With GW (G0W0 from PBE), we obtain for zinc-blende ZnSe (space group F-43m) (-1% biaxial strain in the (001) plane) a calculated E$_g$ (direct) of 2.375 eV. As measured, unstrained ZnSe (F-43m) has a band gap of 2.7 eV (bulk).
Calculations on GeNi$_2$Si (space group Pmc2$_1$, orthorhombic) ([010]–[001] shear strain: +4.5%) with RPBE yield a calculated bandgap energy of 0.00 eV.